Calculated properties

At the GLLB-SC level, Hf2ZrTiO8 in Pm shows a theoretical band gap of 5.15 eV.
According to HSE06 hybrid DFT, Ba2PbTiO6 in P4mm, tetragonal has a theoretical band gap of 2.10 eV.
According to r2SCAN meta-GGA, InBr3 (indium(III) bromide) in P6_3/m, hexagonal has a theoretical band gap of 2.43 eV.
According to HSE06@PBE, InGaO3 in R3c, rhombohedral (+3% biaxial strain in the (0001) plane) has a theoretical band gap of 2.82 eV. Experimentally, unstrained InGaO3 (β-Ga2O3 type, C2/m) has a band gap of 3.3 eV (approximate).
According to HSEsol, PbMgFeH6 in F-43m, cubic (at 12 GPa) has a theoretical band gap of 1.89 eV.
At the HSE06@PBE level, a 2D slab of WMoSeS2Te (+1.6% uniaxial strain along a shortest lattice vector, other dimensions held) shows a theoretical band gap of 1.96 eV.
According to rSCAN, face-centered cubic aluminum (at 3 GPa) has a theoretical band gap of 0.00 eV. As measured, Al (Fm-3m) at ambient pressure has a band gap of 0 eV (a metal, no gap).
According to DFT (PBE), Y3AlO6 in Cm, monoclinic has a theoretical band gap of 3.36 eV.